Q: What does HSE06 give for a pair made of silicon on the yttrium site and interstitial oxygen in C-type yttrium(III) oxide (remark: the host may rearrange around Si_Y–O_i(+3))?
A: The (3+/+) transition level above the valence band is 0.83 eV and the (3+/+) transition level below the conduction band is 4.83 eV.